ZrS2 (P63/mmc) / TPSS (remark: doubtful: it includes the strain energy of another functional's geometry) / relative total energy (Fm-3m phase taken as zero): -63.56 meV atom⁻¹